Calculated properties

hexagonal Ti<sub>4</sub>LaBa<sub>3</sub>O<sub>12</sub> (P6<sub>3</sub>/mmc)
functional: r²SCAN
crystallographic density D<sub>x</sub>: 6.00 g/cm3
decomposition energy (negative if stable): 20 meV per atom
atomisation energy per atom: 6.58 eV atom⁻¹
density of states at the Fermi level: 0.17 per eV per atom

InCrS3 (R-3)
functional: r²SCAN
crystallographic density D<sub>x</sub>: 4.46 g/cm3
decomposition energy (negative if stable): 31 meV per atom
atomisation energy per atom: 3.81 eV atom⁻¹

ThHfN2 (R-3m)
functional: PBEsol
crystallographic density D<sub>x</sub>: 13.27 g/cm3
decomposition energy (negative if stable): 14 meV per atom
density of states at the Fermi level: 0.30 per eV per atom

Ir2WO6 (P-31m)
functional: r2SCAN+U
crystallographic density D<sub>x</sub>: 11.57 g/cm3
decomposition energy (negative if stable): 212 meV per atom
density of states at the Fermi level: 0.03 per eV per atom